DFT results

BaMg₅Ga₂ (Immm), neutral Vac_Mg defect (9-fold site), 32 atoms per supercell by r²SCAN => mean outward NN displacement Δr around the defect 0.000 angstrom, maximum host-atom displacement Δr_max 0.205 angstrom
K2BaTa3O9 (P-3m1), neutral K vacancy, 30-atom cell by r²SCAN => mean outward NN displacement Δr around the defect 0.012 angstrom, maximum host-atom displacement Δr_max 0.085 angstrom
Sc₉HfAl₂ (P4/mmm), neutral Sc_Al defect, 24 atoms per supercell by r²SCAN => mean outward NN displacement Δr around the defect 0.037 angstrom, maximum host-atom displacement Δr_max 0.078 angstrom
Mo₄SSe₄Te₃ (Cm), neutral Mo_Se defect (site 4 of 4), 24 atoms per supercell by r2SCAN+rVV10 => mean outward NN displacement Δr around the defect -0.047 angstrom, maximum host-atom displacement Δr_max 0.171 angstrom
Sr₃CaO₄ (Pm3̄m), neutral Vac_O defect (next to 2 Ca and 4 Sr), 32 atoms per supercell by HSE06 => mean outward NN displacement Δr around the defect 0.070 angstrom, maximum host-atom displacement Δr_max 0.127 angstrom
RuPtNi₂Al₄ (P4/mmm), neutral Vac_Ni defect (site 1 of 2), 32 atoms per supercell by r²SCAN => mean outward NN displacement Δr around the defect -0.027 angstrom, maximum host-atom displacement Δr_max 0.027 angstrom
HfZrN₂ (Pmmn), neutral Vac_Zr defect, 32 atoms per supercell by r²SCAN => mean outward NN displacement Δr around the defect 0.096 angstrom, maximum host-atom displacement Δr_max 0.107 angstrom
ScCo₄Al₈ (I4/mmm), neutral Vac_Al defect (next to 5 Al, 4 Co and 1 Sc), 26 atoms per supercell by r²SCAN => mean outward NN displacement Δr around the defect -0.017 angstrom, maximum host-atom displacement Δr_max 0.259 angstrom
TiPt₉Cu₂ (P4/mmm), neutral Vac_Cu defect, 48 atoms per supercell by r²SCAN => mean outward NN displacement Δr around the defect -0.024 angstrom, maximum host-atom displacement Δr_max 0.038 angstrom
Sn₃GeS₂Se₆ (P3m1), neutral Ge_S defect (site 1 of 2), 36 atoms per supercell by r2SCAN+D3(BJ) => mean outward NN displacement Δr around the defect -0.071 angstrom, maximum host-atom displacement Δr_max 0.369 angstrom
Zr₃GeSi (C2/m), neutral Vac_Zr defect (next to 4 Ge and 2 Si), 30 atoms per supercell by r²SCAN => mean outward NN displacement Δr around the defect -0.010 angstrom, maximum host-atom displacement Δr_max 0.063 angstrom
GaAl₆As₆Sb (Cm), neutral Vac_As defect (site 3 of 6), 42 atoms per supercell by r²SCAN => mean outward NN displacement Δr around the defect -0.209 angstrom, maximum host-atom displacement Δr_max 0.507 angstrom
Ca₂Ga₅Al₃ (P4̄m2), neutral Vac_Ca defect, 30 atoms per supercell by r²SCAN => mean outward NN displacement Δr around the defect -0.023 angstrom, maximum host-atom displacement Δr_max 0.067 angstrom
Ga₃AlAs₂Sb₂ (P1), neutral Ga_As defect (next to 1 Al and 3 Ga), 32 atoms per supercell by r²SCAN => mean outward NN displacement Δr around the defect -0.028 angstrom, maximum host-atom displacement Δr_max 0.106 angstrom
Ga₆P₃As₂Sb (Pm), neutral Vac_Ga defect (site 1 of 6), 24 atoms per supercell by r²SCAN => mean outward NN displacement Δr around the defect -0.141 angstrom, maximum host-atom displacement Δr_max 0.201 angstrom
Ca₂Pd₃Sn₂ (R3m), neutral Vac_Sn defect (11-fold site), 28 atoms per supercell by PBEsol => mean outward NN displacement Δr around the defect 0.017 angstrom, maximum host-atom displacement Δr_max 0.293 angstrom
Hf₂Ta₂SSe₇ (P3m1), neutral Vac_Se defect (site 4 of 7), 36 atoms per supercell by r2SCAN+D3(BJ) (remark: doubtful: the cell's symmetry or starting geometry may have kept it from a lower structure) => mean outward NN displacement Δr around the defect 0.233 angstrom, maximum host-atom displacement Δr_max 0.251 angstrom
YNiSi (I41md), neutral Ni vacancy, 30-atom cell by r²SCAN => mean outward NN displacement Δr around the defect 0.090 angstrom, maximum host-atom displacement Δr_max 0.104 angstrom
TaTi2SnSe8 (P3m1), neutral Se vacancy (site 5 of 8), 36-atom cell by r2SCAN+D3(BJ) => mean outward NN displacement Δr around the defect 0.383 angstrom, maximum host-atom displacement Δr_max 0.426 angstrom
beta-LiPb (Pm-3m), neutral Li-on-Pb antisite, 32-atom cell by r²SCAN => mean outward NN displacement Δr around the defect 0.024 angstrom, maximum host-atom displacement Δr_max 0.092 angstrom
Rb₃PtH₅ (P4/mbm), neutral Vac_Rb defect (8-fold site), 36 atoms per supercell by r²SCAN => mean outward NN displacement Δr around the defect 0.110 angstrom, maximum host-atom displacement Δr_max 0.221 angstrom
Co₂AgAl₃ (P4/mmm), neutral Vac_Al defect (8-fold site), 24 atoms per supercell by r²SCAN => mean outward NN displacement Δr around the defect -0.027 angstrom, maximum host-atom displacement Δr_max 0.078 angstrom
Rb₂GeAs₂ (Ibam), neutral Vac_Rb defect, 30 atoms per supercell by r²SCAN => mean outward NN displacement Δr around the defect -0.054 angstrom, maximum host-atom displacement Δr_max 0.348 angstrom
Ti₂Sn (I4/mmm), neutral Ti_Sn defect, 27 atoms per supercell by r²SCAN => mean outward NN displacement Δr around the defect 0.008 angstrom, maximum host-atom displacement Δr_max 0.127 angstrom
HfNi2ZnAl4 (I4/mmm), neutral Hf vacancy, 32-atom cell by r²SCAN => mean outward NN displacement Δr around the defect -0.048 angstrom, maximum host-atom displacement Δr_max 0.122 angstrom
Zn₈SeTe₇ (Cm), neutral Vac_Zn defect (site 4 of 6), 32 atoms per supercell by r²SCAN => mean outward NN displacement Δr around the defect -0.064 angstrom, maximum host-atom displacement Δr_max 0.099 angstrom
InGaAsSb (Pmm2), neutral As vacancy (site 1 of 3), 24-atom cell by r²SCAN => mean outward NN displacement Δr around the defect -0.134 angstrom, maximum host-atom displacement Δr_max 0.977 angstrom
Ta₂Ti₃C₅ (R3̄m), neutral Vac_C defect (next to 3 Ta and 3 Ti), 40 atoms per supercell by r²SCAN => mean outward NN displacement Δr around the defect 0.063 angstrom, maximum host-atom displacement Δr_max 0.070 angstrom
Co6AlSi (P4/mmm), neutral Co vacancy (next to 4 Al and 8 Co), 32-atom cell by PBEsol => mean outward NN displacement Δr around the defect 0.005 angstrom, maximum host-atom displacement Δr_max 0.042 angstrom
Co3Sn2S2 (R-3m), neutral S vacancy, 28-atom cell by PBEsol => mean outward NN displacement Δr around the defect -0.030 angstrom, maximum host-atom displacement Δr_max 0.130 angstrom
FrNiBr₃ (P6₃/mmc), neutral Vac_Ni defect, 30 atoms per supercell by r²SCAN => mean outward NN displacement Δr around the defect 0.175 angstrom, maximum host-atom displacement Δr_max 0.244 angstrom
Sr₃Ag₂Ga₇ (C2/m), neutral Ag_Ga defect (site 1 of 3), 36 atoms per supercell by r²SCAN => mean outward NN displacement Δr around the defect -0.024 angstrom, maximum host-atom displacement Δr_max 0.058 angstrom